{"formula": "Lu3HfN4", "sg": "Pm-3m", "xc": "DFT-PBEsol", "mass density [g/cc]": 12.67, "E_compound − E_competing phases [meV/atom]": 24, "density of states at the Fermi level [per eV per atom]": 0.13}